First-principles data

* TaSi (P63/mmc), at 3 GPa: DFT-PBE average DOS within approximately ±0.2 eV of the Fermi level 0.820 states/eV per atom
* ordered W$_{0.5}$Mo$_{0.5}$O$_{3}$ (Fm$\bar{3}$m), +2.4% biaxial strain in the (001) plane: PET-OMAD-S (machine-learned potential) average volume per atom 14 A^3/atom
* CrFeO$_{3}$ (R32), +2.25% biaxial strain in the (11-20) plane, other dimensions held: PW91 maximum atom-resolved spin moment 3.846 Bohr magnetons
* CuAuClI (Pmm2): DFT-PBEsol ΔH$_{f}$ -0.1 eV/atom